{"formula": "bare ruthenium(0001)", "case": "reaction Hf(OiPr)4 → C12H27HfO4* + H* (by C-H scission; Hf(OiPr)4 = tetraisopropoxohafnium) at a full inhibitor layer of aniline (bound by aniline → C6H6N* + ½ H2; 1.9 per nm²), 10 Pa gas pressure, 1.57 nm² cell", "xc": "transition-state theory on optB88-vdW//r2SCAN+rVV10", "remark": "not checked against measurements; an unconfirmed saddle; with estimated vibrations", "Arrhenius activation energy of the reaction from the adsorbed state (250 °C) [eV]": 1.04, "log10 of the rate constant of the reaction from the adsorbed state in s⁻¹ (250 °C)": 3.1, "log10 of the reverse rate constant in s⁻¹ (250 °C)": 8.5, "log10 of the reaction probability per collision (250 °C)": 0.0}
{"formula": "OH-terminated amorphous Al2O3 (7.2 OH nm⁻²)", "case": "reaction O-H* + WCl5 → O-WCl4* + HCl at a full inhibitor layer of acetylacetone (enol) (bound by Hacac + OH* → C5H7O2* + H2O; 3.6 per nm²), less one molecule per cell,, 10 Pa gas pressure, 1.11 nm² cell", "xc": "transition-state theory on HSE06-D3(BJ)//r2SCAN+rVV10", "remark": "not checked against measurements; from a constrained structure, not a true saddle; one patch of a glass that a learned potential made; the slab has a lower form; the top may be a constrained point on the way into the layer; with estimated vibrations", "Arrhenius activation energy of the reaction from the adsorbed state (400 °C) [eV]": 0.67, "log10 of the rate constant of the reaction from the adsorbed state in s⁻¹ (400 °C)": 8.2, "log10 of the reaction probability per collision (400 °C)": -1.3}
{"formula": "methylated amorphous SiO2 with 2.8 Si-CH3/nm² and 1.4 OH/nm² (model of SiOCH)", "case": "reaction O-H* + Si2H6 → O-SiH2(SiH3)* + H2, 10 Pa gas pressure, 1.45 nm² cell", "xc": "transition-state theory on ωB97M-V//r2SCAN+rVV10", "remark": "r2SCAN+rVV10 missed its lab check on sticking probabilities; one patch of a glass that a learned potential made; the slab may have a lower form", "Arrhenius activation energy of the reaction from the adsorbed state (250 °C) [eV]": 1.63, "log10 of the rate constant of the reaction from the adsorbed state in s⁻¹ (250 °C)": -4.3, "log10 of the reverse rate constant in s⁻¹ (250 °C)": -12.5, "log10 of the reaction probability per collision (250 °C)": -16.1}
{"formula": "OH-terminated amorphous TiO2 (4.1 OH nm⁻²)", "case": "reaction O-H* + MoO2Cl2 → O-MoO2Cl* + HCl at a full inhibitor layer of bis(dimethylamino)dimethylsilane (bound by SiMe2(NMe2)2 + H* → SiC4H12N* + C2H7N; 2.0 per nm²), 10 Pa gas pressure, 1.46 nm² cell", "xc": "transition-state theory on r2SCAN+rVV10", "remark": "not checked against measurements; one patch of a glass that a learned potential made; with estimated vibrations", "Arrhenius activation energy of the reaction from the adsorbed state (400 °C) [eV]": 1.23, "log10 of the prefactor of the reaction from the adsorbed state in s⁻¹ (400 °C)": 13.2, "log10 of the rate constant of the reaction from the adsorbed state in s⁻¹ (400 °C)": 4.0, "log10 of the reverse rate constant in s⁻¹ (400 °C)": 10.2, "log10 of the reaction probability per collision (400 °C)": -4.2}
{"formula": "clean TiN(100)", "case": "reaction WF6 → WF5* + F* at a full inhibitor layer of aniline (bound by aniline → C6H6N* + ½ H2; 4.5 per nm²), 10 Pa gas pressure, 1.78 nm² cell", "xc": "transition-state theory on rev-vdW-DF2//r2SCAN+rVV10", "remark": "not checked against measurements; from a constrained structure, not a true saddle; the top may be a constrained point on the way into the layer; with estimated vibrations", "Arrhenius activation energy of the reaction from the adsorbed state (400 °C) [eV]": 1.67, "log10 of the rate constant of the reaction from the adsorbed state in s⁻¹ (400 °C)": -0.3, "log10 of the reaction probability per collision (400 °C)": -13.3}
{"formula": "bare W(110)", "case": "reaction Hf(NMe2)4 → C8H23HfN4* + H* (by C-H scission; Hf(NMe2)4 = tetrakis(dimethylamido)hafnium) at a full inhibitor layer of iodoethane (bound by EtI → C2H4* + I* + ½ H2; 2.7 per nm²), 1.48 nm² cell, gas at 10 Pa", "xc": "transition-state theory on r2SCAN+rVV10", "remark": "not checked against measurements; the inhibitors move aside, over an unknown barrier; with estimated vibrations", "Arrhenius activation energy of the reaction from the adsorbed state (250 °C) [eV]": 1.12, "log10 of the prefactor of the reaction from the adsorbed state in s⁻¹ (250 °C)": 8.5, "log10 of the rate constant of the reaction from the adsorbed state in s⁻¹ (250 °C)": -2.3, "log10 of the reverse rate constant in s⁻¹ (250 °C)": 6.4, "log10 of the reaction probability per collision (250 °C)": -14.6}
{"formula": "bare copper(111)", "case": "reaction Hf(NMe2)4 → C8H23HfN4* + H* (by C-H scission; Hf(NMe2)4 = tetrakis(dimethylamido)hafnium) at a full inhibitor layer of butanethiol (bound by BuSH → C4H9S* + ½ H2; 6.1 per nm²), less one molecule per cell,, 10 Pa gas pressure, 1.48 nm² cell", "xc": "transition-state theory on optB88-vdW//r2SCAN+rVV10", "remark": "not checked against measurements; a higher saddle may lie on the way; with estimated vibrations", "Arrhenius activation energy of the reaction from the adsorbed state (250 °C) [eV]": 2.82, "log10 of the rate constant of the reaction from the adsorbed state in s⁻¹ (250 °C)": -17.3, "log10 of the reaction probability per collision (250 °C)": -28.5}
{"formula": "OH-terminated amorphous Ta2O5 (4.7 OH nm⁻²)", "case": "reaction O-H* + Ru(tmm)(CO)3 → O-Ru(CO)3(tmm·H)* (Ru(tmm)(CO)3 = tricarbonyl(trimethylenemethane)ruthenium) at a full inhibitor layer of trimethoxy(propyl)silane (bound by Si(nPr)(OMe)3 + H* → SiC5H13O2* + CH4O; 1.6 per nm²), 10 Pa gas pressure, 1.27 nm² cell", "xc": "transition-state theory on ωB97M-V//r2SCAN+rVV10", "remark": "not checked against measurements; a higher saddle may lie on the way; an unconfirmed saddle; one patch of a glass that a learned potential made; the slab has a lower form; with estimated vibrations", "Arrhenius activation energy of the reaction from the adsorbed state (250 °C) [eV]": 1.43, "log10 of the rate constant of the reaction from the adsorbed state in s⁻¹ (250 °C)": -0.5, "log10 of the reverse rate constant in s⁻¹ (250 °C)": -0.9, "log10 of the forward rate per site in s⁻¹, ignoring the reverse reaction (250 °C)": -8.0}
{"formula": "OH/4H-SiC(0001) (one OH on every first-layer Si)", "case": "reaction O-H* + MoF6 → O-MoF5* + HF, 10 Pa gas pressure, 0.98 nm² cell", "xc": "transition-state theory on HSE06-D3(BJ)//r2SCAN+rVV10", "remark": "r2SCAN+rVV10 missed its lab check on sticking probabilities; a higher saddle may lie on the way; an electron probably moves on adsorption; its electronic state is in doubt; on the hexagonally stacked one of this polytype's two terraces", "Arrhenius activation energy of the reaction from the adsorbed state (250 °C) [eV]": 0.15, "log10 of the rate constant of the reaction from the adsorbed state in s⁻¹ (250 °C)": 8.4}
{"formula": "a-Si3N4 surface bearing 4.3 NH2 groups and 4.3 NH groups per nm²", "case": "reaction NH2* + HexSH → C6H13S* + NH3 (HexSH = hexanethiol), 10 Pa gas pressure, 1.16 nm² cell", "xc": "transition-state theory on HSE06-D3(BJ)//r2SCAN+rVV10", "remark": "r2SCAN+rVV10 missed its lab check on sticking probabilities; a higher saddle may lie on the way; its edge-sharing tetrahedra may be unusually reactive; one patch of a glass that a learned potential made; the slab has a lower form", "Arrhenius activation energy of the reaction from the adsorbed state (250 °C) [eV]": 1.04, "log10 of the rate constant of the reaction from the adsorbed state in s⁻¹ (250 °C)": 1.5, "log10 of the reverse rate constant in s⁻¹ (250 °C)": 10.7, "log10 of the reaction probability per collision (250 °C)": -7.5}
{"formula": "Cu2O(100) with bridging OH at an areal density of 5.6/nm², standing in for copper's native oxide", "case": "reaction pyridine → C5H4N* + H* (by C-H scission), 10 Pa gas pressure, 1.43 nm² cell", "xc": "transition-state theory on HSE06-D3(BJ)//r2SCAN+rVV10", "remark": "r2SCAN+rVV10 missed its lab check on sticking probabilities", "Arrhenius activation energy of the reaction from the adsorbed state (250 °C) [eV]": 1.59, "log10 of the rate constant of the reaction from the adsorbed state in s⁻¹ (250 °C)": -2.6, "log10 of the reverse rate constant in s⁻¹ (250 °C)": 1.3, "log10 of the forward rate per site in s⁻¹, ignoring the reverse reaction (250 °C)": -7.8}
{"formula": "OH-terminated amorphous HfO2 (6.7 OH nm⁻²)", "case": "reaction O-H* + Hf(NMe2)4 → O-Hf(NMe2)3* + HNMe2 (Hf(NMe2)4 = tetrakis(dimethylamido)hafnium) at a full inhibitor layer of ethanol (bound by EtOH + OH* → C2H5O* + H2O; 5.9 per nm²), less one molecule per cell,, 10 Pa gas pressure, 1.19 nm² cell", "xc": "transition-state theory on r2SCAN+rVV10", "remark": "not checked against measurements; an unconfirmed saddle; one patch of a glass that a learned potential made; with estimated vibrations", "Arrhenius activation energy of the reaction from the adsorbed state (250 °C) [eV]": 0.89, "log10 of the prefactor of the reaction from the adsorbed state in s⁻¹ (250 °C)": 9.9, "log10 of the rate constant of the reaction from the adsorbed state in s⁻¹ (250 °C)": 1.3, "log10 of the reverse rate constant in s⁻¹ (250 °C)": 12.2, "log10 of the reaction probability per collision (250 °C)": -10.8}
{"formula": "bare Mo(110)", "case": "reaction Ru(tmm)(CO)3 → C7H5O3Ru* + H* (by C-H scission; Ru(tmm)(CO)3 = tricarbonyl(trimethylenemethane)ruthenium) at a full inhibitor layer of butanethiol (bound by BuSH → C4H9S* + ½ H2; 5.9 per nm²), less one molecule per cell,, 1.54 nm² cell, gas at 10 Pa", "xc": "transition-state theory on optB88-vdW//r2SCAN+rVV10", "remark": "not checked against measurements; an unconfirmed saddle; with estimated vibrations", "Arrhenius activation energy of the reaction from the adsorbed state (250 °C) [eV]": 0.87, "log10 of the rate constant of the reaction from the adsorbed state in s⁻¹ (250 °C)": 2.3, "log10 of the reverse rate constant in s⁻¹ (250 °C)": 6.4, "log10 of the reaction probability per collision (250 °C)": -11.0}
{"formula": "hydroxylated m-ZrO2(-111) surface (4.5 bridging OH/nm²)", "case": "reaction [C4H10O3P]H* + MoCl5 → [C4H10O3P]MoCl4* + HCl at a full inhibitor layer of butylphosphonic acid (bound by BuPO3H2 + OH* → PC4H10O3* + H2O; 4.5 per nm²), less one molecule per cell,, 10 Pa gas pressure, 1.33 nm² cell", "xc": "transition-state theory on rev-vdW-DF2//r2SCAN+rVV10", "remark": "not checked against measurements; an unconfirmed saddle; the reference layer relaxed to a lower form; with estimated vibrations", "Arrhenius activation energy of the reaction from the adsorbed state (400 °C) [eV]": 0.79, "log10 of the rate constant of the reaction from the adsorbed state in s⁻¹ (400 °C)": 6.1, "log10 of the reaction probability per collision (400 °C)": -6.8}